Simulation summary

trigonal Cr$_2$GeO$_5$ in P$\bar{3}$m1; r2SCAN+U; density 4.88 g/cm³; energy above competing phases 234 meV/atom
monoclinic MnFeO$_3$H in C2/c; r2SCAN+U+rVV10; magnetic moment 0.42 μB per atom
monoclinic Sn$_3$PtO$_5$ in Pm; r2SCAN+rVV10; formation energy -1.65 eV per atom
monoclinic AlYSr$_2$O$_5$ in C2/m; r2SCAN+rVV10; magnetic moment 0.00 μB per atom